monoclinic Ba2SrBiO6 in P21/c, monoclinic / r2SCAN / mean Bader charge (Ba) 1.59 e / mean Bader charge (Sr) 1.60 e / mean Bader charge (Bi) 2.59 e / mean Bader charge (O) -1.23 e
orthorhombic AgZr2F11 in Ibam, orthorhombic / r2SCAN / mean Bader charge (Ag) 1.64 e / mean Bader charge (Zr) 2.88 e / mean Bader charge (F) -0.67 e
orthorhombic VWIr2 in Cmmm, orthorhombic / r2SCAN / mean Bader charge (V) 1.19 e / mean Bader charge (W) 0.86 e / mean Bader charge (Ir) -1.02 e
monoclinic ZnMnIn4S8 in Cm, monoclinic / r2SCAN+rVV10 / mean Bader charge (Zn) 0.96 e / mean Bader charge (Mn) 1.31 e / mean Bader charge (In) 1.36 e / mean Bader charge (S) -0.96 e